BaIrGe3 (I4mm), Si substituting for Ge (4-fold site), 1 in 15 by DFT (PBEsol) => density of states within about 0.4 eV of the Fermi level 0.389 states/eV per atom
HfNiCuIn (F-43m), Ti substituting for Hf, 1 in 8 by DFT (PBEsol) => density of states within about 0.4 eV of the Fermi level 0.438 states/eV per atom
Ba4Ag2Ga (R-3m), Pb substituting for Ag, 1 in 8 by DFT (r2SCAN) => density of states within about 0.4 eV of the Fermi level 0.767 states/eV per atom
ordered Zr$_{0.75}$Ti$_{0.25}$N (No. 139) by DFT (PBEsol) => density of states within about 0.4 eV of the Fermi level 0.379 states/eV per atom
Mg$_{2}$Ni$_{3}$B (No. 166), Pt atom occupying a Ni lattice site, 1 in 12 by DFT (LDA) => density of states within about 0.4 eV of the Fermi level 0.460 states/eV per atom
Fe$_{3}$Ga (No. 223), Pb atom occupying a Ga lattice site, 1 in 8 by DFT (r2SCAN) => density of states within about 0.4 eV of the Fermi level 0.529 states/eV per atom, spin polarisation near the Fermi level -27.26 %, largest spin moment on one atom 2.604 μB
La$_{2}$CuGa$_{4}$Al$_{3}$ (No. 21), Ni atom occupying an Al lattice site (5-fold site), 1 in 9 by HISS => density of states within about 0.4 eV of the Fermi level 0.224 states/eV per atom
Ti$_{8}$AlC$_{4}$ (No. 12), neutral Al on the C site, 26-atom cell by hybrid DFT (HSE06) => density of states within about 0.4 eV of the Fermi level 0.440 states/eV per atom
CdAg$_{5}$Al$_{10}$ (No. 8), close pair by DFT (LDA) => density of states within about 0.4 eV of the Fermi level 0.337 states/eV per atom
YbRu$_{2}$P$_{2}$ (No. 139), neutral Yb vacancy, 25-atom cell by DFT (PBEsol) (remark: doubtful) => density of states within about 0.4 eV of the Fermi level 1.849 states/eV per atom
Ti$_{2}$WCu (No. 123) by mBEEF => density of states within about 0.4 eV of the Fermi level 0.964 states/eV per atom
LuB$_{2}$C (No. 55), S atom occupying a C lattice site, 1 in 8 by DFT (r2SCAN) => density of states within about 0.4 eV of the Fermi level 0.186 states/eV per atom
NbCoAl$_{5}$ (No. 123) by DFT (PBEsol) => density of states within about 0.4 eV of the Fermi level 0.505 states/eV per atom
LiIrBi$_{2}$O$_{6}$ (No. 146), neutral O self-interstitial, 30-atom cell by DFT (PBEsol) => density of states within about 0.4 eV of the Fermi level 0.392 states/eV per atom
C15 TaCr$_{2}$, Au atom occupying a Cr lattice site, 1 in 16 by HSE03 => density of states within about 0.4 eV of the Fermi level 0.672 states/eV per atom
Cd$_{8}$MgSnS$_{2}$Te$_{4}$Se$_{4}$ (No. 10) by MS-B86bl => density of states within about 0.4 eV of the Fermi level 0.116 states/eV per atom
TaWMo2Se8 (Imm2), In substituting for Mo, 1 in 4 by rVV10 => density of states within about 0.4 eV of the Fermi level 0.600 states/eV per atom
TaWSSe$_{3}$ (No. 187), Nb atom occupying a Ta lattice site, 1 in 6 by r²SCAN+rVV10 => density of states within about 0.4 eV of the Fermi level 0.386 states/eV per atom
ordered ScAs$_{0.25}$Sb$_{0.75}$ (No. 65), Se atom occupying an As lattice site, 1 in 4 by DFT (LDA) => density of states within about 0.4 eV of the Fermi level 0.234 states/eV per atom
Ge$_{3}$C$_{2}$ (No. 44), neutral C vacancy (site 2 of 2), 30-atom cell by DFT (PBEsol) (remark: doubtful: it relaxed to a cell whose proportions differ from the given one's by over 8%) => density of states within about 0.4 eV of the Fermi level 0.160 states/eV per atom
YNbN$_{2}$ (No. 194) by AM05 => density of states within about 0.4 eV of the Fermi level 0.031 states/eV per atom
MnSc2FeO6 (R-3) by DFT (PBEsol) (remark: not the ground state) => density of states within about 0.4 eV of the Fermi level 0.407 states/eV per atom, spin polarisation near the Fermi level -96.09 %, largest spin moment on one atom 3.532 μB
HfTi$_{2}$B$_{4}$ (No. 71) by MS0 => density of states within about 0.4 eV of the Fermi level 0.329 states/eV per atom
Fe$_{2}$Co$_{3}$Ge (No. 164), neutral Co on the Fe site, 36-atom cell by DFT (PBEsol) (remark: doubtful) => density of states within about 0.4 eV of the Fermi level 0.911 states/eV per atom, spin polarisation near the Fermi level -53.77 %